Computed values

IrAsTe (P2₁3), (0 0 1) surface plane, 6.2-Å-thick slab by HSE => E_surf 1.12 J m⁻²
YScFe₂CGe₂ (Cm), (0 1 0) surface plane, 7.7-Å-thick slab by GGA-PBEsol => E_surf 2.28 J m⁻²
Ti₃Fe₄Ga (P4/mmm), (1 1 0) surface plane, 10.3-Å-thick slab by MACE-MPA-0 (machine-learned potential) => E_surf 2.12 J m⁻²
Co₄Pd (R-3m), (10-11) surface plane, 4.4-Å-thick slab by MEAM (force field) => E_surf 2.05 J m⁻²
FrZnBi (P-6m2), (11-20) surface plane, 7.0-Å-thick slab by HSE (remark: doubtful: it includes the strain energy of another functional's geometry) => E_surf 0.22 J m⁻²
Ti₂NbGe₂ (P4/mbm), (1 0 0) surface plane, 13.6-Å-thick slab by r2SCAN+D3(BJ) => E_surf 2.84 J m⁻²
HfZr₂ (Cmcm), (0 0 1) surface plane, 5.1-Å-thick slab by GAM (remark: doubtful: it includes the strain energy of another functional's geometry) => E_surf 2.04 J m⁻²
MgYPt₂ (P4/mmm), (1 1 0) surface plane, 9.8-Å-thick slab by BLYP (remark: doubtful: it includes the strain energy of another functional's geometry) => E_surf 0.80 J m⁻²
KBrF₆ (R-3m), (11-20) surface plane, 11.5-Å-thick slab by optPBE-vdW (remark: doubtful: it includes the strain energy of another functional's geometry) => E_surf 0.22 J m⁻²
CoNi2Sn4 (C2/m), (001) surface, 10.0 Å film by PET-OMat-S (machine-learned potential) => E_surf 0.83 J m⁻²
Al3BP3As (Pmm2), (100) surface, 9.2 Å film by MS2 (remark: doubtful: it includes the strain energy of another functional's geometry) => E_surf 0.89 J m⁻²
Li4UO5 (I4/m), (110) surface, 9.5 Å film by PET-OMat-S (machine-learned potential) => E_surf 0.45 J m⁻²
Ta₄Co₅ (I4/mmm), (1 0 0) surface plane, 4.0-Å-thick slab by SevenNet-0 (machine-learned potential) => E_surf 2.90 J m⁻²
ZrCu₂Ga (P6₃/mmc), (10-10) surface plane, 7.2-Å-thick slab by DFT-LDA (remark: doubtful: it includes the strain energy of another functional's geometry) => E_surf 2.32 J m⁻²
Ir₄Ni (R-3m), (10-11) surface plane, 4.6-Å-thick slab by r²SCAN => E_surf 2.92 J m⁻²
MnGe (P6/mmm), (10-10) surface plane, 15.9-Å-thick slab by SevenNet-l3i5 (machine-learned potential) => E_surf 1.11 J m⁻²
HfTi₄N₄ (I4/m), (0 0 1) surface plane, 8.4-Å-thick slab by r2SCAN+SOC => E_surf 1.62 J m⁻²
La₆BiSe₅ (C2/m), (0 1 0) surface plane, 6.5-Å-thick slab by r²SCAN => E_surf 0.92 J m⁻²
BaCdOPo (P6₃mc), (11-20) surface plane, 4.5-Å-thick slab by GGA-PBEsol => E_surf 0.31 J m⁻²
CsRbOsO₄ (I-4), (1 0 0) surface plane, 6.6-Å-thick slab by GGA-PBEsol => E_surf 0.14 J m⁻²
Pd5Ag3 (Fmmm), (110) surface, 9.1 Å film by PET-MAD-S 1.6 (machine-learned potential) => E_surf 1.26 J m⁻²
Mo₃Al₈ (C2/m), (1 0 0) surface plane, 4.5-Å-thick slab by r²SCAN => E_surf 2.25 J m⁻²
antiperovskite Cr₃NAs, (1 0 0) surface plane, 7.9-Å-thick slab by SevenNet-0 (machine-learned potential) => E_surf 1.56 J m⁻²
Au₄Ag₅In (C2/m), (1 0 0) surface plane, 14.5-Å-thick slab by GGA-PBEsol => E_surf 1.18 J m⁻²